a-InGaO (In:Ga = 1:1), In atom (neighbours O at 2.10, 2.12, 2.13, 2.13 and 2.20 Å; nearest metal Ga at 2.95 Å; 2.36 Å from the defect) at an O vacancy (charge +2; the missing O was bonded to 1 In and 2 Ga; nearest metals Ga at 1.9 Å, Ga at 2.1 Å, In at 2.4 Å, In at 3.4 Å and In at 3.6 Å)
functional: HSE06 ΔSCF on r2SCAN geometries
remark: not checked against measurements; a learned potential made the glass; without the cell's charged background, about 0.2 eV higher per unit of positive charge
ΔE_B(In 3d) with respect to the pristine-film In average: 0.70 eV

diamond(111), with one H on each top C atom, after replacing 18.3 H per nm² by Cl, 0.88 nm² slab cell
functional: RPBE//r2SCAN+rVV10
remark: a rebuilt layer, which a real surface needn't reach; r2SCAN+rVV10 missed its lab check on level shifts
ΔE_vac vs. the unmodified surface (referenced to the potential deep in the slab): 2.79 eV

interstitial F at the coincidence interface of Si-terminated NiSi2(111) with Si-terminated 3C-SiC(111), one solute atom per 1.13 nm², matched at 9:13 surface cells, rotated by 13.9°, SiC strained by 2.9% and 2.9%
functional: r2SCAN
remark: not checked against measurements; an idealized interface, with no sites tried inside the SiC
segregation energy at the most stable site, relative to an interstitial site in bulk NiSi2 (negative = favourable): -2.23 eV

C-covered Ni2Al3(10-11) surface with Al termination (atomic C adlayer), slab cell with a surface area of 1.21 nm²
functional: rev-vdW-DF2
remark: lies above a mixture of thinner and denser layers in rev-vdW-DF2
surface work function at 5.0 adsorbates/nm²: 4.91 eV
average QTAIM (Bader) charge per adsorbate at 5.0 nm⁻²: -2.73 e

CdTe (space group F-43m) doped with 4.5×10²⁰ cm⁻³ Br occupying 3.12% of the Te sublattice, without spin-orbit coupling, r2SCAN+rVV10 cell size and shape kept as before doping, periodically spaced neutral dopants
functional: HSE06 on r2SCAN geometries
remark: this method missed its lab check
theoretical band gap change of the undoped host at the same electron concentration in a jellium background: -0.048 eV

gas-phase ligand exchange between HfH3Cl and AlH3 to form HfH4 and AlH2Cl
functional: PBE0-D3(BJ)//ωB97X-D3(BJ)
remark: not checked against measurements
enthalpy of reaction at 298 K: 61.5 kJ mol⁻¹

monoclinic zirconia (space group P21/c, No. 14), complex formed by H at an interstitial site and substitutional La on the Zr site, energetically preferred configuration in each charge state
functional: r2SCAN
remark: not checked against measurements
defect relaxation volume in charge state -2 at E_F = E_VBM: 16.5 Å3
relaxation volume for q = -2, E_F at the CBM: 16.3 Å3
change in formation energy per unit tensile biaxial strain in the (001) plane for charge state -2 with the Fermi level at the valence band maximum: -232 meV/%
dE^f/dε under [100] uniaxial tension, charge state -2, E_F = E_V: -120 meV/%

cubic gallium arsenide, complex formed by substitutional Se on the As site and a Ga-on-As antisite defect, charge -1, atom: Ga with 4 Ga at 2.35 to 2.37 Å, part of the defect
functional: r2SCAN
net Bader charge on Ga in the ground state: -0.05 e
shift in the QTAIM atomic charge of Ga from its value in the defect-free crystal: -0.72 e

alpha-quartz SiO2 (space group P3221), C on O's site next to Mg on Si's site, in its lowest form at each charge
functional: HSE06
remark: the spin is unsure; depends on the cell's size; its two charges lie on unlike sites or axes; not checked against measurements
pressure dependence of the (0/-1) level above E_V, d(E_T − E_V)/dP: 62 meV/GPa
d(E_C − E_T)/dp, 0/-1 level: 43 meV/GPa

Zr-O bond breaking by aqueous HF/H3O⁺ etchant in the ZrF3-OSi(OH)3 cluster model of Zr silicate, with 3 extra waters treated explicitly, 1 mol L⁻¹ preassembled etchant, metal first coordinates the incoming group
functional: B3LYP-D4/C-PCM
remark: this method missed its lab check; the metal has fewer neighbors than in many solids, so may react far more easily than its film; the metal may hold too few waters; ωB97M-V's barriers on metals are below measured ones; forms with a further bridge, which can be much lower, were left out
Gibbs energy change at 25 °C on going from the structure at the foot of the ωB97M-V barrier to the one at its top: 40.5 kJ mol⁻¹

the reaction CH3CH(CH3)OH* → CH3CH(CH2)OH* + H* on Ir(111) precovered with 3.1 acac per nm², 1.61 nm² cell, acac: acetylacetonate
functional: r2SCAN+rVV10//rev-vdW-DF2
remark: the same calculation in rev-vdW-DF2 missed its lab check on clean surfaces' barriers; the layer has a lower arrangement that the search missed; the layer rearranges into a higher form than its reference, and a lower one may exist; the search may have missed a lower arrangement of the layer
transition-state energy relative to the adsorbed reactant: 1.38 eV
transition-state level on the energy profile, with the gas-phase reactant as zero: 0.58 eV

a-GaZnO (Ga:Zn = 1:1), O atom (neighbours Ga at 1.89 Å (which has 4 O), Ga at 1.94 Å (5 O), Zn at 1.99 Å (3 O), Zn at 2.18 Å (4 O); 2.5 Å from the defect) at an O vacancy (charge 0; the missing O was bonded to 1 Ga and 3 Zn; nearest metals Zn at 1.5 Å, Ga at 1.7 Å, Zn at 1.8 Å, Zn at 2.5 Å and Ga at 3.3 Å)
functional: LAK with a full core hole on r2SCAN geometries
remark: such values missed their lab check; a learned potential made the glass
chemical shift of the O K absorption edge onset vs. the same atom with the defect absent: -0.04 eV
E_centroid(with defect) − E_centroid(without defect) for the same atom's O K-edge absorption: 0.00 eV

Hf2Si2O5N2 (amorphous), reaction Si-O + H2 → Si-H + H-O of one molecule with one Si-O bond, one 1.61 Å Si–O bond chosen for a low transition state, attacked Si bonded to 3 O and 1 N, leaving O bonded to 1 Si and 1 Hf at 97° to the bond
functional: r2SCAN+rVV10
remark: a learned potential made the glass; other bonds change too; the attacked bond doesn't fully break
zero-point contribution to the energy of reaction (referenced to the isolated molecule and pristine glass): 0.25 eV

perovskite BaTiO3 with 6 Sr for Ba and 6 Hf for Ti in 8 formula units, one quasi-random cell, stress-free, space group Cc
functional: PBEsol
remark: not checked against measurements
lowest Γ-point optical phonon frequency (40-atom cell, no LO-TO splitting): 48 1/cm
highest zone-centre optical phonon frequency in the 40-atom cell without LO-TO splitting: 822 1/cm

F-Si(100) surface (2×1, 1 F on each dimer atom), etch step (*Si)2(*SiF)SiF + ClF(g) → (*Si)2SiF2 + *SiClF (ClF breaking the Si-Si dimer bond), A_cell = 1.18 nm²
functional: r2SCAN+rVV10
remark: the molecule's second half may instead land elsewhere or escape
μ_⊥(products adsorbed) − μ_⊥(initial surface) per cell, positive toward the vacuum: 0.08 e Å

the reaction Si2H6* → SiH3SiH2* + H* on Mo(110) precovered with 2.3 acac per nm², 1.75 nm² cell, acac: acetylacetonate
functional: rev-vdW-DF2
remark: the layer has a lower arrangement that the search missed; further bonds break past the saddle
length of the breaking Si-H bond in the transition state: 2.02 Å
abs(ν_imag) at the TS, rigid slab: 414 1/cm
total net Bader charge of the adsorbed species in the TS geometry: -0.74 e
zero-point energy correction to the forward activation energy: -0.05 eV